{"formula": "As4Hg2SiSn (100)", "sg": "I-4", "case": "15.0 Å film", "xc": "HISS", "calculated E_gap [eV]": 1.08}
{"formula": "BiCa2MnO6 (010)", "sg": "C2/m", "case": "5.6 Å film", "xc": "r2SCAN meta-GGA", "remark": "not the ground state", "calculated E_gap [eV]": 0.78}
{"formula": "Ge2Pd6S (10-10)", "sg": "P-62m", "case": "17.9 Å film", "xc": "r²SCAN+SOC", "calculated E_gap [eV]": 0.00}
{"formula": "CoPS", "sg": "Pca21", "case": "(100) surface, 10.7 Å film", "xc": "HSE06 hybrid DFT", "calculated E_gap [eV]": 1.01, "experiment": "bulk CoPS (pyrite-type derivative, tetragonal): band gap = 0.4 eV (298 K)"}
{"formula": "Au5Cu (010)", "sg": "Amm2", "case": "4.3 Å film", "xc": "HSE06 hybrid DFT", "calculated E_gap [eV]": 0.00}
{"formula": "MnPt4Ni5", "sg": "P4/m", "xc": "HSE06 hybrid DFT", "calculated E_gap [eV]": 0.00}
{"formula": "CaCoSb2", "sg": "P4/nmm", "xc": "HSE06 hybrid DFT", "calculated E_gap [eV]": 0.00}
{"formula": "ClNiO3Sr2", "case": "slab model of the (100) surface, about 8 Å thick", "xc": "HSE06 hybrid DFT", "remark": "doubtful", "calculated E_gap [eV]": 1.17}
{"formula": "Hf4STe9Zr", "sg": "Cm", "xc": "r²SCAN+D3(BJ)-ATM", "calculated E_gap [eV]": 0.00}
{"formula": "Ru4Rh", "sg": "P-3m1", "case": "(10-10) surface, 9.3 Å film", "xc": "HSE06 hybrid DFT", "calculated E_gap [eV]": 0.00}
{"formula": "AsGeSe", "sg": "C2/m", "case": "ultrathin sheet, 2 layers", "xc": "HISS", "calculated E_gap [eV]": 1.51}
{"formula": "AlCu2Pt (100)", "sg": "I-4m2", "case": "7.5 Å film", "xc": "HSE06 hybrid DFT", "calculated E_gap [eV]": 0.00}
{"formula": "MoSe4Ti", "sg": "C2/m", "case": "ultrathin sheet, 2 layers", "xc": "HSE06+D3(BJ)", "calculated E_gap [eV]": 0.00}
{"formula": "Bi3SbTe6", "sg": "P21/m", "xc": "BEEF-vdW", "calculated E_gap [eV]": 0.60}
{"formula": "V8Pt", "sg": "I4/mmm", "xc": "HSE06 hybrid DFT", "calculated E_gap [eV]": 0.00}
{"formula": "Ca4CoMnO12Ta2", "sg": "P-1", "xc": "PBEsol+DMFT", "calculated E_gap [eV]": 1.78}
{"formula": "AgScSe2", "sg": "P212121", "xc": "HISS+SOC", "calculated E_gap [eV]": 2.10}
{"formula": "OPdSc3", "case": "slab model of the (100) surface, about 9 Å thick (on the ordered crystal's own axes)", "xc": "HSE06 hybrid DFT", "calculated E_gap [eV]": 0.00}
{"formula": "AlSI", "sg": "Pmn21", "xc": "LAK", "calculated E_gap [eV]": 1.93}
{"formula": "Ni2TaTe3", "sg": "P21/m", "case": "ultrathin sheet, 1 layer", "xc": "PBEsol+DMFT", "calculated E_gap [eV]": 0.00}
{"formula": "Hf5CN4", "sg": "C2/m", "xc": "BEEF-vdW", "calculated E_gap [eV]": 0.00}
{"formula": "As4GeSiZn2", "sg": "Ama2", "xc": "BLYP", "calculated E_gap [eV]": 0.00}
{"formula": "MgPd4Sn2Sr (11-20)", "sg": "R-3m", "case": "4.5 Å film", "xc": "rev-vdW-DF2", "calculated E_gap [eV]": 0.00}
{"formula": "Sc3RuAg2", "case": "(110) film, about 9 Å thick (on the ordered crystal's own axes), with Cu for the outermost Ag", "xc": "HSE06 hybrid DFT", "calculated E_gap [eV]": 0.00}
{"formula": "CoMoNi2", "case": "slab model of the (001) surface, about 8 Å thick ({0001} on the underlying hexagonal axes)", "xc": "HSE06 hybrid DFT", "calculated E_gap [eV]": 0.00}
{"formula": "Ag5InSr", "case": "slab model of the (100) surface, about 7 Å thick, with Li for the outermost Ag", "xc": "DFT (PBEsol)", "calculated E_gap [eV]": 0.00}
{"formula": "La3N6W2 (101)", "sg": "I4/mmm", "case": "7.8 Å film", "xc": "r2SCAN meta-GGA", "calculated E_gap [eV]": 0.00}
{"formula": "CoPTi", "sg": "Pnma", "xc": "HISS", "calculated E_gap [eV]": 0.00}
{"formula": "MoPt3Cu2", "sg": "P4/mmm", "case": "(101) surface, 5.3 Å film", "xc": "HSE06 hybrid DFT", "calculated E_gap [eV]": 0.00}
{"formula": "HgS3Zn2", "sg": "P3m1", "xc": "DFT-LDA", "calculated E_gap [eV]": 0.76}
{"formula": "Pt4Sn (001)", "sg": "Imma", "case": "7.3 Å film", "xc": "HSE06 hybrid DFT", "calculated E_gap [eV]": 0.00}
{"formula": "Cs2F6RbSc", "sg": "Fm-3m", "xc": "MS0", "calculated E_gap [eV]": 7.49}